{"compound": "MoSSe", "system": "atomically thin sheet", "method": "HSE06@PBE", "remark": "doubtful", "electron affinity (EA) [eV]": 4.12}